First-principles data

the RPA on formation and cohesion (on r²SCAN's orbitals) gives Ta2ReOs (Fm-3m) a RPA atomization energy per atom of 8.54 eV per atom and a compound formation energy from RPA total energies of -0.366 eV per atom.

the RPA on formation and cohesion (on r²SCAN's orbitals) predicts that anatase titanium dioxide has a RPA atomization energy per atom of 6.35 eV per atom. When it is measured, the cohesive energy is 6.5625 eV per atom (anatase, 0 K).

the RPA on formation and cohesion (on r²SCAN's orbitals) predicts that Ti₂Rh₆B (Fm-3m) has a RPA atomization energy per atom of 6.09 eV per atom.

the RPA on formation and cohesion (on r²SCAN's orbitals) gives Ba₈P₅H (I-4) a RPA atomization energy per atom of 3.53 eV per atom and a compound formation energy from RPA total energies of -1.15 eV per atom.

the RPA on formation and cohesion (on r²SCAN's orbitals) gives Zn₃Ta₂O₈ (C2/c) a RPA atomization energy per atom of 5.44 eV per atom and a compound formation energy from RPA total energies of -2.435 eV per atom.

the RPA on formation and cohesion (on r²SCAN's orbitals) predicts that BiInS₂ (Cmcm) has a RPA atomization energy per atom of 2.99 eV per atom.

the RPA on formation and cohesion (on r²SCAN's orbitals) gives Co2C (Pnnm) a RPA atomization energy per atom of 4.97 eV per atom.

the RPA on formation and cohesion (on r²SCAN's orbitals) gives NiAs-type NiTe (P63/mmc) a RPA atomization energy per atom of 3.42 eV per atom and a compound formation energy from RPA total energies of -0.185 eV per atom. Experimentally, it has a cohesive energy of 660 kJ/mol (heats of formation) and a formation enthalpy of -37.6 kJ/mol (NiAs type, 298 K).